With rVV10, we obtain for C6H14F2N2O10Sn2 in P-1 (at 1 GPa) (remark: doubtful) a hole eff. mass (directional harmonic avg.) of 2.881 m_0.
With r2SCAN+D4, we obtain for AlIn3P3As in P3m1, No. 156 a CBM effective mass of 0.11 m_0.
Calculations on CaZnGe in P63/mmc with PBEsol yield an elastic constant C33 of 57.28 GPa, an elastic constant C44 of 40.46 GPa, a VRH Poisson's ratio of 0.189, a speed of sound (longitudinal, polycrystalline) of 4.891 km s⁻¹, a vt (polycrystal) of 3.028 km s⁻¹ and a ΘD (elastic) of 360.5 K.
With r2SCAN, we obtain for SnBe2GePAs3 in P1, No. 1 (external pressure of 1 GPa) a CBM effective mass of 0.32 m_0.
Calculations on Mo3Nb7 in C2/m with r2SCAN yield a theoretical density of 9.081 g/cm^3, a mean nearest-neighbor separation of 2.759 Å, an a-axis lattice constant of 13.39 Å, a unit-cell parameter b of 4.632 Å, a lattice parameter c of 5.581 Å and a cell angle beta (conventional cell) of 97.69 deg.
Calculations on SrBa2Br6 in P-62m, No. 189 with vdW-DF3-opt2 yield a ΘD (elastic) of 187.7 K.
Calculations on Zn2AuGe in P4/mmm, No. 123 with SCAN yield a D(E) averaged from about 0.2 eV below to about 0.2 eV above EF of 0.311 states/eV per atom and a mean carrier speed at the Fermi energy of 10.60 10⁵ m/s.
Calculations on LaNaK2F6 in P4/mbm, No. 127 with RS-DDH yield a theoretical energy band gap of 9.74 eV.
With rVV10, we obtain for Ge3S4Te2 in C2/m, No. 12 a formation energy of -0.12 eV atom⁻¹.
Calculations on GaCoMoC in P-3m1, No. 164 with r2SCAN+rVV10 yield a formation energy of -0.05 eV atom⁻¹.
Calculations on AuKH3 in I4/mmm, No. 139 with MS1 yield a formation energy of -0.23 eV atom⁻¹.
With rSCAN, we obtain for Ta2TiSiC4 in P3m1 (P3m1 order with 30% unlike pairs) (remark: doubtful: it includes the strain energy of another functional's geometry) an energy relative to the P3m1 ordering with 40% unlike pairs of -10.58 meV/atom.
Calculations on PbCaK2Cl6 in Fm-3m, No. 225 with PBEsol+D3(BJ) yield a CBM effective mass of 0.56 m_0.
Calculations on CuCo in P3m1, No. 156 with optB88-vdW yield a theoretical energy band gap of 0.00 eV.
With rVV10, we obtain for C4H24Cl2N8NiO8Se4 in P-1 (remark: doubtful) a hole eff. mass (directional harmonic avg.) of 2.642 m_0.
Calculations on SiGe in Pmma, No. 51 with r2SCAN yield an average volume per atom of 21.3 Å^3/atom.